Calculated properties

Calculations on an In atom (neighbours O at 2.13, 2.14, 2.15, 2.18, 2.31 and 2.31 Å; nearest metal In at 3.19 Å; 4.79 Å from the defect) at an O vacancy (charge +1; the missing O was bonded to 4 In; nearest metals In at 1.9 Å, In at 2.1 Å, In at 2.3 Å, In at 2.8 Å and Zn at 3.8 Å) in amorphous oxide with a metal composition of In:Ga:Zn = 3:1:1 with HSE06 on r²SCAN geometries (remark: a learned potential made the glass; the structure isn't a minimum in HSE06; this form is never the stable one in HSE06) yield a net s spin on the atom (in its PAW sphere) of 0.002 electrons, a net p spin on the atom (in its PAW sphere) of 0.002 electrons and a net d spin on the atom (in its PAW sphere) of 0.001 electrons.

Calculations on a Ta interstitial defect in As2 Se3 [C2/m] with r²SCAN+rVV10 yield a distance from the Ta atom to its nearest neighbour, Se (charge -1) of 2.38 Å.